Calculated properties

compound, symmetry, theory, result
Li3Pu2Br8, P-1, r2SCAN+rVV10, m_e* (DOS) 16 m0; effective density of states for electrons at room temperature 1.6e+21 per cm³; energy separation to the next conduction band of the same spin 0.30 eV; exchange splitting between the conduction band minima of the two spin channels 1.83 eV; valence-band density-of-states effective mass 15 m0; 300 K effective density of valence-band states N_V 1.5e+21 per cm³
Ca3Au4Zn2, C2/m, DFT-r2SCAN, mean atoms-in-molecules (AIM) basin volume for Ca 14.0 Å^3; mean atoms-in-molecules (AIM) basin volume for Au 30.0 Å^3; mean atoms-in-molecules (AIM) basin volume for Zn 17.5 Å^3
ZrAsP, P4/nmm, DFT-r2SCAN, Im ε_inter at ħω = 0.5 eV 23; Im ε_inter at ħω = 0.75 eV 18; Im ε_inter at ħω = 1 eV 12; Im ε_inter at ħω = 1.25 eV 14; Im ε_inter at ħω = 1.5 eV 18; Im ε_inter at ħω = 2 eV 27
MgZnAl, Imma, DFT-r2SCAN, average partial charge on magnesium by Bader partitioning 1.55 e; average partial charge on zinc by Bader partitioning -1.22 e; average partial charge on aluminum by Bader partitioning -0.33 e
BaMgH4, Cmcm, r2SCAN with spin–orbit coupling, spin-orbit-induced spin splitting in the valence band 0.00 meV; valence-band spin-splitting coefficient α 0.00 eV Å; conduction band spin-splitting energy 0.00 meV; linear spin-splitting coefficient of the conduction band 0.00 eV Å
ZrAt2Cl, Cmcm, r2SCAN+rVV10, Im ε_inter at ħω = 3 eV 6.3; Im ε_inter at ħω = 5 eV 5.7
CsFe2PdBr8, P1, r2SCAN+U+rVV10, m_e* (DOS) 3.4 m0; effective density of states for electrons at room temperature 1.6e+20 per cm³; energy separation to the next conduction band of the same spin 0.27 eV; exchange splitting between the conduction band minima of the two spin channels 0.10 eV; hole effective mass m_p* 4.5 m0; valence-band density-of-states effective mass 4.7 m0
Ca(NH3)2Br2, C2/m, r2SCAN+rVV10 shifted to the HSE06 gap, index of refraction at 48° to the a-axis for a wavelength of 589 nm 1.60; refractive index n_b at 589 nm 1.65; index of refraction at 589 nm for light polarized 41° from the c-axis 1.67